TbZnSn (space group #194); Meep, on r²SCAN; contrast for dense lines and spaces on the mask: 92.2 %; mask ΔBF between two pitches: 13.1 nm
WAlB (space group Cmcm); Meep, on r²SCAN+rVV10; contrast for dense lines and spaces on the mask: 93.2 %; mask ΔBF between two pitches: 5.8 nm
IrGe (space group #62); Meep, on r²SCAN; contrast for dense lines and spaces on the mask: 96.0 %; mask ΔBF between two pitches: 5.4 nm
RuAl3 (space group #221); Meep, on r²SCAN; contrast for dense lines and spaces on the mask: 94.1 %; mask ΔBF between two pitches: 5.7 nm
AlB2 (space group I41/amd); Meep, on r²SCAN; contrast for dense lines and spaces on the mask: 94.5 %; mask ΔBF between two pitches: 4.7 nm
ZnHf4Se8 (space group #216); Meep, on r²SCAN; contrast for dense lines and spaces on the mask: 96.9 %; mask ΔBF between two pitches: 5.3 nm
Ta3WN4 (space group #187); Meep, on r²SCAN; contrast for dense lines and spaces on the mask: 98.9 %; mask ΔBF between two pitches: 7.2 nm
Nb4MoGaSn2 (space group I4/mcm); Meep, on r²SCAN; contrast for dense lines and spaces on the mask: 96.1 %; mask ΔBF between two pitches: 5.7 nm
Y2Ir3Cu (space group P4332); Meep, on r²SCAN; contrast for dense lines and spaces on the mask: 94.5 %; mask ΔBF between two pitches: 7.7 nm
NiIr2Sn3 (space group #187); Meep, on r²SCAN; contrast for dense lines and spaces on the mask: 93.9 %; mask ΔBF between two pitches: 6.8 nm
LaCo2Ga (space group #51); Meep, on r²SCAN; contrast for dense lines and spaces on the mask: 93.4 %; mask ΔBF between two pitches: 11.7 nm
Nb4SiBi2 (space group #140); Meep, on r²SCAN; contrast for dense lines and spaces on the mask: 92.7 %; mask ΔBF between two pitches: 8.1 nm
LaRuB4 (space group #55); Meep, on r²SCAN; contrast for dense lines and spaces on the mask: 97.3 %; mask ΔBF between two pitches: 5.6 nm
HfTa4As5 (space group R3m); Meep, on r²SCAN; contrast for dense lines and spaces on the mask: 94.4 %; mask ΔBF between two pitches: 5.2 nm
Y2CuP2 (space group #194); Meep, on r²SCAN; contrast for dense lines and spaces on the mask: 97.6 %; mask ΔBF between two pitches: 6.0 nm
Ta4SiAs3 (space group Pmm2); Meep, on r²SCAN; contrast for dense lines and spaces on the mask: 95.2 %; mask ΔBF between two pitches: 5.4 nm
Ba4Zn3Ga5 (space group P-6m2); Meep, on r²SCAN; contrast for dense lines and spaces on the mask: 93.7 %; mask ΔBF between two pitches: 14.9 nm
Nb5AlSb2 (space group #140); Meep, on r²SCAN+rVV10; contrast for dense lines and spaces on the mask: 96.8 %; mask ΔBF between two pitches: 5.0 nm
HfIrSn (space group #216); Meep, on r²SCAN; contrast for dense lines and spaces on the mask: 93.3 %; mask ΔBF between two pitches: 6.5 nm
TaFeB3 (space group #63); Meep, on r²SCAN; contrast for dense lines and spaces on the mask: 97.0 %; mask ΔBF between two pitches: 5.7 nm
TaNb2Bi (space group #131); Meep, on r²SCAN; contrast for dense lines and spaces on the mask: 94.2 %; mask ΔBF between two pitches: 6.9 nm
AgSn2As3 (space group #9); Meep, on r²SCAN+rVV10; contrast for dense lines and spaces on the mask: 92.5 %; mask ΔBF between two pitches: 11.1 nm
ordered IrGa0.5Al0.5 (space group #225); Meep, on r²SCAN+rVV10; contrast for dense lines and spaces on the mask: 99.9 %; mask ΔBF between two pitches: 11.9 nm
Hf3Au4Sn4 (space group #121); Meep, on r²SCAN with the gap of HSE06; contrast for dense lines and spaces on the mask: 93.3 %; mask ΔBF between two pitches: 10.8 nm